Calculated properties

When MoCuAl4 [I4/mmm] is calculated with EAM (force field), the C11 is 50.85 GPa, the C12 is 65.92 GPa, the C13 is 67.30 GPa, the C33 is 147.1 GPa and the C44 is 23.02 GPa. We ran PET-OMAD-S+D3(BJ) (machine-learned potential) on hexagonal RbICl$_{2}$ [P6$_{3}$/mmc] and found that its C11 is 7.86 GPa, its C12 is 13.80 GPa, its C13 is 10.39 GPa, its C33 is 26.84 GPa and its C44 is -15.37 GPa. We ran PET-OMAD-S (machine-learned potential) on cubic Ca$_{2}$AuSi [Fm-3m] and found that its C11 is 46.16 GPa, its C12 is 55.92 GPa and its C44 is 40.24 GPa. When tetragonal Pd$_{3}$CuGa$_{2}$ [P4/mmm] is calculated with MACE-MPA-0 (machine-learned potential) (remark: doubtful: the cell is unstable against strain in DFT), the C11 is 133.9 GPa, the C12 is 153.2 GPa, the C13 is 116.7 GPa, the C33 is 198.1 GPa and the C44 is 44.97 GPa. When tetragonal VGaCo$_{2}$ [P4/mmm] is calculated with SevenNet-l3i5 (machine-learned potential), the C11 is 312.9 GPa, the C12 is 131.4 GPa, the C13 is 184.4 GPa, the C33 is 245.6 GPa and the C44 is 73.65 GPa. We ran HSE06 on cubic Mg$_{2}$NiPd [Fm-3m] (remark: doubtful: a missing or small moment may come from starting with too little spin, or none) and found that its C11 is 80.72 GPa, its C12 is 101.3 GPa and its C44 is 61.90 GPa. When rhombohedral InZn$_{2}$ [R-3m] is calculated with HSE06 (remark: doubtful: the cell is unstable against strain in DFT), the C11 is 36.29 GPa, the C12 is 58.12 GPa, the C13 is 37.67 GPa, the C33 is 76.17 GPa and the C44 is 18.12 GPa. We ran HSE06 on tetragonal Sr$_{2}$BiBr$_{2}$ [I4/mmm] and found that its C11 is 19.96 GPa, its C12 is 45.51 GPa, its C13 is 9.46 GPa, its C33 is 50.55 GPa and its C44 is -4.98 GPa. We ran MACE-MPA-0 (machine-learned potential) on tetragonal MgZnCdSnSe$_{4}$ [I-4] (remark: doubtful: the cell is unstable against strain in DFT) and found that its C11 is 44.72 GPa, its C12 is 35.07 GPa, its C13 is 35.86 GPa, its C33 is 51.24 GPa and its C44 is -14.56 GPa. When rhombohedral In$_{3}$BP$_{4}$ [R3m] is calculated with GFN1-xTB (tight binding), the C11 is 69.10 GPa, the C12 is 82.04 GPa, the C13 is 58.98 GPa, the C33 is 146.3 GPa and the C44 is 23.16 GPa. When TiVSi [P4/nmm] is calculated with HSE06 (remark: doubtful: the cell is unstable against strain in DFT), the C11 is 203.7 GPa, the C12 is 216.1 GPa, the C13 is 90.27 GPa, the C33 is 391.3 GPa and the C44 is 111.8 GPa. When cubic Co$_{4}$FeNi$_{3}$ [Im-3m] is calculated with SevenNet-l3i5 (machine-learned potential) (remark: doubtful: the cell is unstable against strain in DFT), the C11 is 104.1 GPa, the C12 is 178.7 GPa and the C44 is 159.4 GPa.